Computed values

Q: What does r²SCAN give for RbAlO2 (Pbca)?
A: The modulus of rigidity (G) is 43 GPa and the E is 108 GPa.

Task: estimate the r²SCAN+D4 result for Nb3TeI7 (P63mc).
Answer: modulus of rigidity (G) 16 GPa and E 39 GPa

Task: estimate the r²SCAN result for Ba4ScCrMo2O12 (R-3m).
Answer: modulus of rigidity (G) 97 GPa and E 243 GPa

Task: estimate the PBEsol result for Nb2Tc2C3 (C2/m).
Answer: modulus of rigidity (G) 126 GPa and E 323 GPa

Task: estimate the r²SCAN+U result for CuMnCrO4 (P4122).
Answer: modulus of rigidity (G) 68 GPa and E 182 GPa

Q: What does PBEsol give for La2ZnSiO6 (P-1)?
A: The modulus of rigidity (G) is 32 GPa and the E is 84 GPa.

Q: What does r²SCAN give for Sn2GeN4 (Fd-3m)?
A: The modulus of rigidity (G) is 136 GPa and the E is 334 GPa.

Q: What does r²SCAN give for Ir2Si (Fm-3m)?
A: The modulus of rigidity (G) is 68 GPa and the E is 188 GPa.

Task: estimate the r²SCAN result for AlSi4As (Pmn21).
Answer: modulus of rigidity (G) 59 GPa and E 144 GPa

Q: What does PBEsol give for Yb4Bi3 (I-43d)?
A: The modulus of rigidity (G) is 27 GPa and the E is 68 GPa.

Q: What does r²SCAN+rVV10 give for Y2Sn2O5S2 (I4/mmm)?
A: The modulus of rigidity (G) is 56 GPa and the E is 148 GPa.

Q: What does r²SCAN give for CsZnInTe3 (C2/c)?
A: The modulus of rigidity (G) is 10 GPa and the E is 26 GPa.

Task: estimate the r²SCAN+U result for Ni2In2O7 (Fd-3m).
Answer: modulus of rigidity (G) 122 GPa and E 310 GPa

Task: estimate the r²SCAN result for Sr2LaTi3O9 (P-3c1).
Answer: modulus of rigidity (G) 89 GPa and E 230 GPa

Task: estimate the r²SCAN+rVV10 result for MgAl2Se4 (I-42m).
Answer: modulus of rigidity (G) 21 GPa and E 54 GPa

In experiments on LiF (Fm-3m), the shear modulus is 51.5 GPa (isotropic-solid value) and the Young's modulus is 91 GPa.
Task: estimate the r²SCAN result for wurtzite lithium fluoride.
Answer: modulus of rigidity (G) 22 GPa and E 58 GPa

Task: estimate the r²SCAN result for Hf4TiSn3O16 (P2).
Answer: modulus of rigidity (G) 83 GPa and E 218 GPa

Q: What does r²SCAN give for Hf2Ti3NbN6 (C2/m)?
A: The modulus of rigidity (G) is 164 GPa and the E is 413 GPa.

Q: What does r²SCAN give for t-aluminium trifluoride?
A: The modulus of rigidity (G) is 78 GPa and the E is 191 GPa.

Task: estimate the r²SCAN result for MgPd2Tl (Fm-3m).
Answer: modulus of rigidity (G) 23 GPa and E 65 GPa

Task: estimate the r²SCAN result for ordered Hf0.25Ti0.75P (P3m1).
Answer: modulus of rigidity (G) 96 GPa and E 236 GPa

Task: estimate the r²SCAN+rVV10 result for ZnSb2O4 (C2/m).
Answer: modulus of rigidity (G) 24 GPa and E 60 GPa

Q: What does r²SCAN give for Mg2CdV2O8 (Cmce)?
A: The modulus of rigidity (G) is 58 GPa and the E is 148 GPa.

In the lab, ZrO2 (phase not stated) shows a shear modulus of 95 GPa (ceramic, 298 K, dense, CaO-stabilised) and a Young's modulus of 200 GPa (structural ceramic).
Q: What does r²SCAN give for anatase-type zirconium(IV) oxide (I41/amd)?
A: The modulus of rigidity (G) is 40 GPa and the E is 111 GPa.